Calculated properties

At the DFT-PBEsol level, In2AlN3 (space group P-3m1, no. 164) (+2.4% uniaxial strain along [11-20], other dimensions held) (remark: doubtful) shows a hole eff. mass (directional harmonic avg.) of 0.620 m0. At the DFT-PBEsol level, cubic perovskite lead titanate shows a lowest q = 0 optical phonon frequency ν_opt (minus sign if imaginary) of -150.2 1/cm. According to PET-MAD-S 1.6 (machine-learned potential), gallium vanadate (space group Cmmm, no. 65) has a VRH shear modulus G of 110.3 GPa and a Young's modulus (Voigt–Reuss–Hill average) of 280.6 GPa. At the PET-MAD-S 1.6 (machine-learned potential) level, Sr3ZrHf2O9 (space group P4/mmm) (+3% biaxial strain in the (001) plane, other dimensions held) shows a ΔE vs. the undeformed cell of 30.38 meV per atom and a mean in-plane stress σ∥ (positive = tensile) of 10.79 GPa. According to DFT-PBE, fcc lanthanum trihydride (-1% uniaxial strain along [110]) (remark: doubtful) has a D(E) averaged from about 0.2 eV below to about 0.2 eV above EF of 0.023 states/eV per atom. At the optB88-vdW level, rocksalt titanium nitride shows a C44 of 167.3 GPa, a ν (Hill average) of 0.225, a longitudinal wave velocity of the polycrystalline aggregate of 10.01 km/s, a transverse elastic wave velocity in the polycrystal of 5.959 km/s and a θD^el of 925.1 K. In experiments on it, the C44 is 163 GPa (cubic), the Poisson's ratio is 0.25, the longitudinal speed of sound is 9.4 km/s (Brillouin scattering), the transverse speed of sound is 5.72 km/s (Brillouin scattering) and the Debye temperature is 636 K (rock-salt (B1)). According to PET-OMat-S (machine-learned potential), TaW3N4 (space group P-3m1, no. 164) has a lowest q = 0 optical phonon frequency ν_opt (minus sign if imaginary) of 76.27 1/cm. According to DFT-r2SCAN, AgBF4 (space group Cmcm) (on the lattice of NaBF4) (remark: without LO-TO splitting) has a highest Γ-point phonon frequency of 1093 1/cm. At the RPBE level, LaPdCu4 (space group R3m, no. 160) (at 12 GPa) shows a calculated electronic band gap of 0.00 eV. At the DFT-PBE level, Hf3Ta2WN6 (space group P-6, no. 174) (+3.6% uniaxial strain along [1-100]) shows a cell parameter along the c axis of 5.897 Å, a crystallographic density Dx of 13.31 g/cc, a ⟨dNN⟩ of 2.145 Å, a distance from tantalum to the closest atom in its first coordination shell of 2.174 Å, a maximum first-shell Ta–neighbour separation r_max of 2.217 Å and an average lateral strain of -0.879 %. According to SevenNet-l3i5 (machine-learned potential), YLu2F9 (space group P-3m1, no. 164) (+3% uniaxial strain along [11-20]) has a ΔE vs. the undeformed cell of 4.902 meV per atom and a longitudinal stress in uniaxial tension (+) or compression (−) of 3.626 GPa. At the DFT-PBEsol level, MoCrC2 (space group P63/mmc) (-2% biaxial strain in the (0001) plane) shows a ΔE vs. the undeformed cell of 17.07 meV per atom and a mean in-plane stress σ∥ (positive = tensile) of -15.10 GPa. At the DFT-r2SCAN level, InScO3 (space group R3m, no. 160) shows a mean atomic volume of 12.9 Å3/atom. At the GFN1-xTB (tight binding) level, Al3P2As (space group P3m1, no. 156) shows a bulk modulus of 69 GPa. According to PBE0, c-boron phosphide has a calculated electronic band gap of 2.86 eV. Measurements on BP (F-43m) find a band gap of 2.1 eV. At the HSE06@PBE level, Zn6S5Se (space group P-4m2, no. 115) (+4.5% uniaxial strain along [110]) shows a calculated min. direct gap of 2.962 eV. According to TPSS, SrCaNi5Zn5 (space group Cmm2, no. 35) (+3% uniaxial strain along [100]) has a calculated electronic band gap of 0.00 eV. At the PBE+D3(BJ) level, CdSnS2 (space group R3m, no. 160) (remark: doubtful) shows a total (electronic + ionic) dielectric constant of 13.5. According to DFT-PBE, InP2N3 (space group Cm) (remark: without LO-TO splitting) has a highest Γ-point phonon frequency of 955 1/cm. At the DFT-PBEsol level, Ti2CN (space group R-3m, no. 166) shows a D(E) averaged from about 0.2 eV below to about 0.2 eV above EF of 0.320 states/eV per atom and a Fermi velocity averaged over the Fermi surface of 6.131 10⁵ m/s. At the PET-OMat-S (machine-learned potential) level, a sheet of Sn3S4Se2 (+1.5% biaxial strain in its plane) shows a ΔE vs. the undeformed cell of 4.347 meV per atom and an average in-plane stress σ2D (+ tensile, − compressive) of 1.103 N/m. According to DFT-PBEsol, Zr4Cr2C3N3 (space group P4mm, no. 99) (no spin) has a calculated electronic band gap of 0.00 eV. At the PBE+D3(BJ) level, Bi4S3Te3 (space group Immm, no. 71) (at 2 GPa) shows a mean atomic volume of 27.2 Å3/atom. At the DFT-PBE level, K2Sn2AsSb (space group P3m1, no. 156) (+2% uniaxial strain along [1-100], other dimensions held) shows a ΔE vs. the undeformed cell of 1.889 meV per atom and a longitudinal stress in uniaxial tension (+) or compression (−) of 0.863 GPa. According to MACE-MPA-0 (machine-learned potential), RuNiSi2 (space group Pmn21, no. 31) (remark: without LO-TO splitting) has a highest Γ-point phonon frequency of 424 1/cm. At the DFT-PBE level, Mn2HgCd (space group Fm-3m, no. 225) (+2.4% uniaxial strain along [111]) shows a mean atomic volume of 18.1 Å3/atom. According to DFT-r2SCAN, Sn2AsF (space group Pmn21) (remark: doubtful: it includes the strain energy of another functional's geometry) has a formation energy from the elements of -0.80 eV atom⁻¹. At the PET-OMat-S+D3(BJ) (machine-learned potential) level, AgCu7O4 (space group R-3m) (-1.5% uniaxial strain along [1-100]) shows a ΔE vs. the undeformed cell of 0.050 meV per atom and a longitudinal stress in uniaxial tension (+) or compression (−) of -0.111 GPa. At the rev-vdW-DF2 level, Al2TeSe (space group P-6m2) shows a mean atomic volume of 28.2 Å3/atom. According to DFT (LDA), Sc3V3Tl2C2 (space group P-4m2, no. 115) (+1% biaxial strain in the (110) plane) has a net magnetization of 0.29 μB per atom. At the PET-OMat-S (machine-learned potential) level, high quartz (silica) (at 4 GPa) shows an enthalpy difference with respect to the P41212 structure of 11.95 meV per atom. According to PET-OMat-S (machine-learned potential), ZrNbSiGe (space group Pmm2, no. 25) has a formation energy from the elements of -0.44 eV atom⁻¹.